Task: estimate the transition-state theory on r²SCAN+rVV10 result for the reaction Si-C + CH3OH → Si-OCH3 + H-C of one molecule with one Si-C bond in non-crystalline silicon oxycarbide containing 9 atom % C but no H (simulation cell Si42C10O64) (local environment of one typical 1.92 Å bond: 2 O and 2 C around the attacked Si, 4 Si around the leaving C, whose remaining bonds make 100°, 110° and 113° with that bond) (remark: not checked against measurements; the glass is a bond-switching model; no tunnelling or back reaction).
Answer: log10 of the prefactor in s⁻¹ (including the zero-point term, 25 °C) 13.0, log10 of the rate constant in s⁻¹ (once the molecule is beside the bond, 400 °C) -16.5, log10 of the rate per bond in s⁻¹ (in equilibrium with the gas at 1 bar, 400 °C) -19.7, log10 of the prefactor in s⁻¹ (including the zero-point term, 400 °C) 11.9, log10 of the rate constant in s⁻¹ (once the molecule is beside the bond, 900 °C) -4.8 and log10 of the rate per bond in s⁻¹ (in equilibrium with the gas at 1 bar, 900 °C) -9.5

Task: estimate the optB86b-vdW on r²SCAN geometries result for Al-site Ru in Al3Ni2 in #164 (lowest of the nonequivalent sites, elemental-reference or zero-vacancy-energy bounds for the rich limits, equilibrium with other compounds disregarded) (remark: not checked against measurements).
Answer: solution energy (Ni-rich, Ru from bulk Ru) 1.01 eV and solution energy (Al-rich, Ru from bulk Ru) 2.04 eV

Q: What does DD-r²SCAN give for a pair made of a Ga monovacancy and Ga-site Si in hexagonal GaN (spin-polarized, total moment 1 μB at charge state +1 and 2 μB at charge state 0) (remark: the spin is unsure; may be a broken-symmetry spin state)?
A: The mass-weighted displacement ΔQ between the charge states (+1/0) is 1.83 amu^½ Å and the largest displacement of an atom between the charge states (+1/0) is 0.16 Å.

Task: estimate the HSE06 hybrid DFT result for interstitial hydrogen near the interface of SiO2 on (001) Si under a biaxial compression of 1.5% (1.4 Å inside a-SiO2 from interface 1, coordinated by 1 Si (q = +1) or 1 O (q = -1)) (remark: one site in one model; one charge is only metastable; its rebonding leaves an atom further out short of a bond; the H stays a proton, with its electrons on the stack's own atoms; this method missed its lab check; includes rebonding).
Answer: mass-weighted displacement ΔQ between the charge states (+1/-1) 13.0 amu^½ Å

Task: estimate the ωB97M-V/SMD//B3LYP-D4 result for the intermediate in the aqueous cleavage of the Si-H bond of Si(SiH3)(OH)2-H (a cluster model of silicon) by F⁻ with NH4⁺ (3 further explicit waters, etchant at 1 mol/L, its parts already together, associative path; at this point: adduct).
Answer: Si-H Wiberg bond order (bond to the leaving group) 0.85, intrinsic atomic orbital charge on the central Si 1.27 e, intrinsic atomic orbital charge on the leaving H -0.23 e and Si-F Wiberg bond order (new bond) 0.37

Q: What does optB88-vdW//rev-vdW-DF2 give for the step CH2CCH* → CH2C* + CH* on the tetragonal polymorph of MoSi2, (110) facet, Mo/Si-terminated (remark: the same calculation in rev-vdW-DF2 missed its lab check)?
A: The activation barrier from the adsorbed reactant is 1.37 eV.

Q: What does PBE0-D3(BJ) on r²SCAN+rVV10 geometries give for the reaction Nb-O + HCl → Nb-Cl + H-O of one molecule with one Nb-O bond in amorphous Nb2O5 (at one 1.87 Å bond picked for a low product, with the attacked Nb bonded to 5 O, and the leaving O to 2 Nb at an angle of 111° to the bond) (remark: the same calculation in r2SCAN+rVV10 missed its lab check on reaction energies; a learned potential made the glass; other bonds change too; the search is unsure in glasses with a metal; the molecule splits at another bond first; the attacked bond doesn't fully break)?
A: The reaction energy (from the free gas and the empty glass, negative if favourable) is -0.96 eV.

Task: estimate the r²SCAN-D4/SMD//B3LYP-D4 result for Ge–Si bond cleavage in Ge(OH)3-SiH3 (SiGe cluster model) by HF2⁻ and NH4⁺ in aqueous solution (associative route in 1 M pre-associated etchant with 3 extra explicit solvent waters) (remark: this method missed its lab check; ωB97M-V's barriers for Ge and SiGe are far above those from measured etch rates).
Answer: Gibbs energy barrier at 25 °C (largest rise from the reactants or any minimum reached first) 147.9 kJ/mol and log10 of the Eyring rate per bond in s⁻¹ (25 °C, 1 mol/L of preassociated etchant) -13.1

Task: estimate the RPBE result for one W atom adsorbed on two Ti monolayers grown pseudomorphically on Ta(110) (remark: not checked against measurements; the added element's arrangement is assumed).
Answer: hopping diffusion barrier in the easiest direction 0.271 eV and barrier for exchange with a surface atom 0.920 eV

Task: estimate the r²SCAN + one-dimensional multiphonon theory with HSE06 coupling result for Si-site Ge in sinoite (Si2N2O) (spin-polarized, total moment 1 μB at charge state -1 and 0 μB at charge state -2) (remark: one charge is never the lowest (negative U); it has rearranged away from the named sites; the same atoms are lower as another defect; one vibration describes it poorly; depends on where the coupling is taken; such values missed their lab check badly, and real capture can be far faster).
Answer: direct multiphonon capture cross-section at 300 K (electron capture at charge -1) 8.7e-22 cm²

Task: estimate the r2SCAN meta-GGA result for a germanium dangling bond back-bonded to three germanium atoms near the interface of HfO2 with Ge(001) (0.7 Å into the Ge from interface 2, the lower (001) face of Ge against HfO2, total charge 0, reaction: Ge-H + HF → Ge-F + H2) (remark: one path at one site in one model; an end point may not be fully relaxed; not checked against measurements).
Answer: energy of the final state relative to the neutral passivated site alone and HF in the gas -0.53 eV and reaction energy from separated reactants to separated products -0.56 eV

Task: estimate the RPBE//r²SCAN+rVV10 result for the reaction La(tfac)2* + Cl* → La vacancy + LaCl(tfac)2(g) (tfac = trifluoroacetylacetonate) at a top La atom (originally bonded to 8 Cl) on (10-10) LaCl3 (1.96 nm² surface cell) (remark: not checked against measurements).
Answer: desorption energy of the etch product 0.58 eV